DFT results

titanium gold nitride (Ti4AuN3) (#194) by HSE -> single-crystal elastic constant C33 412.8 GPa, single-crystal elastic constant C44 89.88 GPa, Hill-averaged Poisson ratio 0.285
τ-manganese aluminum (#123) by r²SCAN -> electronic density of states near the Fermi level (within about 0.4 eV) 0.522 states/eV per atom, degree of spin polarisation around E_F -40.67 %, maximum local spin moment 2.853 Bohr magnetons [measured: MnAl (τ, P4/mmm): ordered moment 1.94 μB (for Mn)]
CZTSe (Cu2ZnSnSe4) (#121), Y_Sn, substitution level 1/4 by SOGGA11 (remark: doubtful: it includes the strain energy of another functional's geometry) -> energy of substitution -2.94 eV
lithium bismuth antimonide (Li9BiSb2) (#71), (001) facet, 13.9 Å thick by HSE -> calculated min. direct gap 1.330 eV
Mg-In-Sn compound Mg7In4Sn (#164), V_In× (site 1 of 2), 48-atom cell, chemical potentials of the pure elements by HSE (remark: doubtful: it includes the strain energy of another functional's geometry) -> formation energy 1.06 eV
Ti-Ru-Al compound TiRu3Al2 (#65) by LDA (remark: doubtful: it includes the strain energy of another functional's geometry) -> enthalpy of formation -0.71 eV atom⁻¹
Sb4S3SeTe2 (Cm), Bi substituting for Sb (next to 6 Te), 1 in 12 by HSE06+D3(BJ) -> calculated maximum bandgap in the neighbourhood of the Fermi energy 0.535 eV, calculated E_LUMO − E_HOMO 0.535 eV
calcium magnesium sulfide (CaMgS2), film, in (001) orientation,, about 8 Å thick, orientation given in the ordered crystal's axes, with manganese in place of the outermost magnesium by HISS -> ionization energy 5.54 eV
copper iron antimonide (CuFeSb) (#160), (11-20) facet, 8.1 Å thick by SOGGA -> electronic density of states near the Fermi level (within about 0.2 eV) 0.661 states/eV per atom, degree of spin polarisation around E_F -20.15 %, maximum local spin moment 2.909 Bohr magnetons
Mn-Ir-Al compound Mn2IrAl (#216) by r²SCAN -> enthalpy of formation -0.53 eV atom⁻¹
hafnium tantalum boride (HfTaB4) (#191), (11-20) facet, 6.2 Å thick by r²SCAN+SOC -> work function Φ 4.71 eV
Fe5Co3B4 (Cm) by r²SCAN -> lattice parameter a 7.133 Å, b-axis lattice constant 4.187 Å, c lattice constant 7.172 Å
Ti-Rh-Pd-Cu compound TiRhPdCu (#47) by SOGGA11 -> electronic density of states near the Fermi level (within about 0.4 eV) 0.408 states/eV per atom
strontium calcium ruthenium germanide (SrCaRu2Ge2) (#99), Ca_Sr×, 24-atom cell, chemical potentials of the pure elements by LAK (remark: doubtful: it includes the strain energy of another functional's geometry) -> formation energy -0.16 eV
Cu-Zn compound Cu2Zn3 (#43), C_i×, 30-atom simulation cell, Zn-rich chemical potentials by r²SCAN -> formation energy 3.35 eV
Hf2Rh2In (P4/mbm), (100) surface, 7.5 Å film by PBEsol+DMFT -> largest local d moment surviving at long times in the paramagnet 0.051 Bohr magnetons, maximum instantaneous local moment of a d shell 1.228 Bohr magnetons, quasiparticle mass renormalization 1.031